When a Ga atom (neighbours O at 1.82, 1.84 and 1.88 Å; nearest metal Ga at 2.58 Å; 1.98 Å from the defect) with the most spin in its sphere at an O vacancy (charge +1; the missing O was bonded to 3 Ga; nearest metals Ga at 1.8 Å, Ga at 2.0 Å, Ga at 2.4 Å, Ga at 2.8 Å and Zn at 3.4 Å) in a-InGaZnO4 (cooling rate 3 K/ps) is calculated with HSE06 on r2SCAN geometries (remark: a learned potential made the glass; this form is never the stable one in HSE06), the s-channel spin population in the atom's projector augmented-wave sphere is 0.083 electrons, the α minus β p-electron population in the atom's PAW sphere is 0.124 electrons and the net spin of d character in the atom's projector augmented-wave sphere is 0.013 electrons.